First-principles data

Within DFT (PBEsol), AlInZn2Pd2Ti2 (P-4m2, No. 115) is found to have a C33 of 156.8 GPa, a C44 of 68.28 GPa, an isotropic Poisson ratio (VRH) of 0.374, a polycrystalline longitudinal elastic wave velocity vl of 4.905 km/s, a transverse acoustic velocity vT in polycrystalline form of 2.197 km/s and a Debye characteristic temperature from elastic data of 296.9 K.